Simulation summary

With PBE, we obtain for La₃TaO₇ (space group Cmmm, orthorhombic) (+0.5% biaxial strain in the (001) plane) (remark: doubtful) a direction-averaged hole mass mh (harmonic mean) of 1.492 m₀.

Calculations on ordered Al₀.₇₅Ga₀.₂₅Sb₀.₅As₀.₅ (space group Fmm2, orthorhombic) (+1.6% biaxial strain in the (001) plane, other dimensions held) with PBE yield a direction-averaged hole mass mh (harmonic mean) of 0.107 m₀, a strain energy of 5.199 meV/atom and an average in-plane stress (σxx + σyy)/2 (tensile > 0) of 1.900 GPa.

As measured, CrSi2 (P6422) has a hole mass of 5 m_e (C40, density-of-states, approximate). Calculations on C40 CrSi₂ with r²SCAN yield a direction-averaged hole mass mh (harmonic mean) of 1.150 m₀.

Calculations on MgCd₅S₆ (space group P31m, trigonal) (+1% uniaxial strain along [0001]) with r²SCAN yield a direction-averaged hole mass mh (harmonic mean) of 0.489 m₀, a strain energy of 0.442 meV/atom and an applied uniaxial stress (σ > 0 for tension) of 0.669 GPa.